[r²SCAN+rVV10] RbNb₄Br₁₁ (Pmma): heat of formation = -1.22 eV/atom
[DFT-r2SCAN] Fe₂AlSi (Fm3̄m): K_0 = 241 GPa
[DFT-r2SCAN] Sr2CuNSe (P4/mmm): selenium electric field gradient (V_zz) = -8.39 ×10²¹ V/m², EFG asymmetry (Se) = 0.00
[r²SCAN+rVV10] C8H6N2O4 (C2221): hole eff. mass (b direction) = 2.0 mₑ, hole mass along the a-axis = 2.1 mₑ, c-axis hole effective mass = 18 mₑ
[DFT-r2SCAN] LaPd₃Al₅ (Cmcm): lanthanum electric field gradient (V_zz) = -3.26 ×10²¹ V/m², EFG asymmetry (La) = 0.49, magnitude of e²qQ/h at the La site = 16.2 MHz, highest zero-field quadrupole resonance frequency of the La nuclei = 3.39 MHz
[DFT-r2SCAN] D03 Cu₃Al: wavelength of the dip in reflectivity = 500 nm, R_min at the reflectivity dip = 11 %
[DFT-r2SCAN] YGe₃ (Cmcm): heat of formation = -0.47 eV/atom
[DFT-r2SCAN] HfZrCSb (P63mc): per-atom electron population of the occupied Hf(5d) states = 3.0, per-atom electron population of the occupied Zr(4d) states = 3.0, centroid of the occupied Zr 4d PDOS (E_F = 0) = -2.88 eV, per-atom electron population of the occupied C(2p) states = 3.3, centroid of the occupied C 2p PDOS (E_F = 0) = -3.54 eV, per-atom electron population of the occupied Sb(5s) states = 1.6
[DFT-r2SCAN] Fe₃Pd₁₃ (Amm2) (remark: metallic, and in good metals electrons carry most of the heat): bulk-to-shear modulus ratio = 3.00, longitudinal wave velocity = 4.88 km s⁻¹, transverse speed of sound = 2.34 km s⁻¹, average sound velocity = 2.63 km s⁻¹, Debye characteristic temperature = 321 K, minimum lattice thermal conductivity κ_min = 0.89 W m⁻¹ K⁻¹
[DFT-r2SCAN] Y7S8 (Fm-3m): wavelength of the dip in reflectivity = 450 nm, R_min at the reflectivity dip = 3 %
[r²SCAN+rVV10] HgSiPH (P3m1): electron density-of-states effective mass = 0.64 mₑ, conduction-band effective DOS at 300 K = 1.3e+19 cm⁻³, energy offset of the second conduction band from the first = 0.52 eV, effective mass of holes = 0.59 mₑ, hole DOS mass m_dh = 0.98 mₑ, N_V (300 K) = 2.4e+19 cm⁻³
[DFT-r2SCAN] La₂AgC (Cmcm): interband ε_2 averaged over 800–2500 nm = 17